Calculated properties

compound, space group, case, method, remark, result
amorphous oxide of Ga and Zn in the atomic ratio 2:1, -, "Ga atom (bonded to 5 O at 1.85 to 2.24 Å), defect-free, melt-quenched sample 6", LAK on r2SCAN geometries, such values missed their lab check; a learned potential made the glass, quadrupole coupling C_Q of ⁷¹Ga -14.8 MHz
zinc-blende InSb, F-43m, Ag on In's site, r2SCAN+rVV10 with HSE06 band edges, a further charge may be stable; a charge may not be stable; this method missed its lab check, lowest stable charge -2 e
gaseous Fe(allyl), -, name: (allyl)iron, G0W0@ωB97X-D3(BJ)//ωB97X-D3(BJ), not checked against measurements; a ground state's spin is unsure, "binding energy of occupied level 1 (counted from the highest, with levels of like energy grouped) 6.8 eV; binding energy of occupied level 2 (counted from the highest, with levels of like energy grouped) 7.7 eV; binding energy of occupied level 3 (counted from the highest, with levels of like energy grouped) 8.5 eV; binding energy of occupied level 4 (counted from the highest, with levels of like energy grouped) 8.5 eV; binding energy of occupied level 5 (counted from the highest, with levels of like energy grouped) 11.3 eV; binding energy of occupied level 6 (counted from the highest, with levels of like energy grouped) 11.9 eV"
palladium silicide (Pd2Si), P-62m, "solute Ta atoms, rich limits from the elemental reference phases or the onset of spontaneous vacancy formation, neglecting secondary compound phases", r2SCAN meta-GGA, this method missed its lab check, "equilibrium activation energy of diffusion by Pd vacancies, from its most stable site (Pd-rich) 4.55 eV; equilibrium activation energy of diffusion by Pd vacancies, from its most stable site (Si-rich) 2.09 eV"
"ordinary Ge-Ge bond with one extra F, near the interface of GeO2 with Ge(001)", -, "1.1 Å deep in Ge, measured from interface 1", HSE06 hybrid DFT, one site in one model; this method missed its lab check, isotropic Ge-73 hyperfine coupling of the atom with the most spin (charge state 0) -208.8 MHz
"amorphous mixed oxide of indium, gallium and zinc in the atomic proportions 1:3:6", -, "Zn atom (with a share of the trapped electrons; neighbours O at 1.99, 2.04 and 2.09 Å; nearest metal Ga at 2.36 Å; 4.92 Å from the defect) at interstitial H (charge -1; as a hydroxyl; nearest metals Zn at 2.4 Å, Ga at 2.4 Å, Ga at 2.6 Å, Ga at 2.8 Å and Zn at 3.1 Å)", HSE06 on r2SCAN geometries, "such values missed their lab check; a learned potential made the glass; metals trap two of the electrons, and in HSE06 such forms are almost never as stable as charge +1", quadrupole coupling C_Q of ⁶⁷Zn 31.1 MHz; field-gradient asymmetry η 0.55
Rh(CH2CHCH2)3(ads) → Rh(CH2CHCH2)2(CH2CHCH)(ads) + H(ads) on Rh(211) at a H precoverage of 11.2 nm⁻², -, 1.78 nm² surface supercell, harmonic transition-state theory on rev-vdW-DF2, "this method missed its lab check on clean surfaces' barriers; any barrier to entering the layer is left out; only an estimate, as no saddle converged; may be too fast, as any rise to the separated fragments isn't counted", "log10 of the reaction probability per collision from the gas (300 °C, if the layer doesn't block it) 0.0"
a-InGaZnO4 obtained at a quenching rate of 270 K ps⁻¹, -, "O atom (bonded to 1 In, 1 Ga and 2 Zn; 2.89 Å from the defect) at an O vacancy (charge +2; the missing O was bonded to 1 In, 1 Ga and 1 Zn; nearest metals Zn at 1.9 Å, In at 2.2 Å, Zn at 2.5 Å, Ga at 3.1 Å and Zn at 3.4 Å)", HSE06 on r2SCAN geometries, such values missed their lab check; a learned potential made the glass; includes a lasting rearrangement of the glass, quadrupole coupling C_Q of ¹⁷O 3.16 MHz
MgZnSe2, P-4m2, "Ge-on-Se substitution (Ge_Se), chemically ordered alloy, growth conditions giving the lowest formation energy, Δμ(Ge) = 0 eV, Δμ(Se) = -1.66 eV with respect to elemental Ge and Se", r2SCAN+rVV10 with HSE06 band edges, not checked against measurements, formation energy with Fermi level at valence band top (charge +2) 1.05 eV; formation energy with Fermi level at valence band top (charge +1) 1.70 eV; formation energy with Fermi level at valence band top (charge 0) 2.62 eV; formation energy with Fermi level at valence band top (charge -1) 4.49 eV; formation energy with Fermi level at valence band top (charge -2) 7.46 eV; formation energy with Fermi level in mid gap 2.62 eV
reaction of WCl4I2 with HI to form WCl3I3 and HCl in the gas phase, -, -, PW6B95-D3(BJ)//ωB97X-D3(BJ), the same calculation in ωB97M-V missed its lab check on transition metals' reaction enthalpies, reaction enthalpy at 298 K 9.9 kJ/mol
H transfer to the surface (Si3H8* → SiH3SiHSiH3* + H*) on the Si-terminated (112) slab of tetragonal WSi2 with a preadsorbed F layer of 14.5 atoms nm⁻², -, 1.24 nm² surface supercell, harmonic transition-state theory on rev-vdW-DF2, "this method missed its lab check on clean surfaces' barriers; the layer has a lower arrangement that the search missed; the surface itself rearranges; counts from the reactant's rearranged layer; the top may be too high, as its layer is in a higher form than the reactant's; may include a further rebuilding of the surface", "log10 of the reaction probability per collision from the gas (300 °C, if the layer doesn't block it) -7.9"
amorphous SiO2 with a surface OH density of 4.1 nm⁻², -, "band of the O-H stretch of OH bonded to Si (2 modes per cell) at the reacting site before the step O-H* + SiMe3(NEt2) → O-SiMe2(NEt2)* + CH4, 1.5 nm² supercell", DFT (PBEsol), "not checked against measurements; one small patch, and a learned potential made the glass; rough, from few k-points", "infrared intensity (per cell, summed over both in-plane directions) 160 km/mol"
(2×1)-reconstructed Ge(100) with one H on every dimer atom after H→Br exchange of 6.3 per nm², -, "removal of one surface atom as GeBr(g), surface unit cell of 1.28 nm²", rev-vdW-DF2//r2SCAN+rVV10, not checked against measurements; an upper bound, "removal energy (at the easiest site found, with any ligands taken from the surface) 3.96 eV"
Au, Fm-3m, "cleavage through a sheet of Ni on Au sites in the (111) plane, 3.39 Ni per nm² or 1 per 4 primitive cells of the plane, neutral cell, cut between atomic planes 2.38 Å apart", r2SCAN meta-GGA, this method missed its lab check, "change in the relaxed work of separation per Ni atom (its segregation energy from the crystal to the new surface, negative if it embrittles) 0.41 eV; relative change in the relaxed work of separation (from the pure crystal's) 12.5 %"
supported Pd_3 cluster on 1L PtSe2 (1T polytype), -, minimum-energy surface-parallel geometry, r2SCAN+rVV10, -, shortest Pd-Pd distance within the cluster 2.85 Å; shortest distance to a surface Se atom 2.45 Å; net Bader charge on the cluster 0.22 e; net Hirshfeld spin moment on the cluster 0.0 μB; adhesion energy against the free cluster frozen in this shape (positive if bound) 5.58 eV
reaction SiH3CH3* → CH3* + SiH3* on Ru/Si-terminated CsCl-type RuSi(110) precovered with 6.2 CO per nm², -, 0.97 nm² surface supercell, RPBE//rev-vdW-DF2, the surface itself rearranges, "reverse activation barrier from the separately adsorbed products 1.35 eV; energy of the transition state relative to the gas-phase reactant 1.77 eV; energy of the transition state less that on the clean surface, both relative to the gas 1.16 eV"
bare Mo(110), -, "band of the Mo-F stretch of F bonded to Mo and W (mixed with the W-F stretch of F bonded to Mo and W; 2 modes per cell) at the reacting site after the step WF4* → WF3* + F* (earlier: WF6 dissociates at its bond to F, then the fragment gives F to the face), 1.1 nm² cell", r2SCAN+rVV10, such values missed their lab check in r2SCAN+rVV10; the product may have lower forms, harmonic wavenumber (intensity-weighted mean) 358 cm-1
clean AlAs (110), -, "reaction N (adatom) + As (top layer) → N (top layer) + As (adatom) (incorporation of an adatom), surface cell area 1.36 nm²", r2SCAN+rVV10, -, mean length of the N atom's bonds to the host (as an adatom) 1.87 Å
"thermal ALD of Ti5Si3 on Si/Ti-terminated Ti5Si3(0001) from TiF4, then Si2Cl6, then H2", -, "doses: 10 Pa for 2 s then 100 Pa for 10 s then 100 Pa for 10 s, with 5 s purges", a mean-field microkinetic model on r2SCAN+rVV10//rev-vdW-DF2 (worse than guessing on published processes), "this model missed its lab check; some by-products' volatility is assumed; no growth of Ti5Si3, with solid TiCl3 favoured; that may be false, as this functional puts deposition too far uphill", net Si growth per cycle (100 °C) 0.00 atoms/nm²; net Ti growth per cycle (100 °C) 0.00 atoms/nm²
zirconium carbide (ZrC), Fm-3m, "vacancy-mediated migration of Ge, at a C lattice site with a paired C vacancy, rich limits bounded by the pure elements or by spontaneously forming vacancies, no competing compounds included", r2SCAN meta-GGA, this method missed its lab check; diffusion in real samples may be far faster, activation energy of diffusion with equilibrium vacancies (Zr-rich) 2.92 eV; activation energy of diffusion with equilibrium vacancies (C-rich) 4.07 eV
reaction Co(Me-amd)2(g) + 21/10 (CH3)3CNH2(g) → Co(s) + 21/10 CH3C(CH2)NH2(g) + 14/5 CHCNH2(g) + 3/5 N2(g) + 9/2 CH4(g), -, "Me-amd: N,N'-dimethylacetamidinate", RPBE//rev-vdW-DF2, "this method missed its lab check, putting depositions too far uphill", electronic reaction energy 4.10 eV; reaction free energy with each gas at 1 bar (200 °C) -1.62 eV; reaction free energy with each gas at 1 bar (300 °C) -2.68 eV; reaction free energy with each gas at 1 bar (400 °C) -3.73 eV
"amorphous mixed oxide of indium, gallium and zinc in the atomic proportions 1:3:2", -, "Zn atom (bonded to 4 O; 3.59 Å from the defect) at interstitial H (charge +1; as a hydroxyl; nearest metals Ga at 2.4 Å, Zn at 2.6 Å, Ga at 2.7 Å, Ga at 2.9 Å and Zn at 3.0 Å)", r2SCAN meta-GGA, "not checked against measurements; a learned potential made the glass; without the cell's charged background, about 0.2 eV higher per unit of positive charge; with the core hole its sign may differ", initial-state Zn 1s binding-energy shift (relative to its element's mean in the defect-free film) 0.35 eV; initial-state Zn 1s binding-energy shift (relative to the same atom without the defect) 0.02 eV
wurtzite aluminum nitride, -, "O–Li complex (O_N–Li_Al), charge -1, atom: O with 3 Al at 1.85 to 1.86 Å and 1 Li at 2.18 Å, part of the defect", PBEsol ΔSCF on r2SCAN geometries, such values missed their lab check, core-level O 1s binding-energy shift (relative to O on N's site at charge +1) -1.68 eV
diamond cubic silicon, -, "Na–Au complex (Na_i–Au_Si), charge +1, spin 1/2, about Cs symmetry, nucleus: Si with 4 Si at 2.35 to 2.36 Å, 3.77 Å from the atom with the most spin, mean of 2 alike", HSE06 hybrid DFT, the ground state is unsure; the isotropic part lacks core polarization, isotropic ²⁹Si hyperfine coupling a -15.7 MHz; axial ²⁹Si hyperfine coupling b (A∥ = a + 2b) -4.64 MHz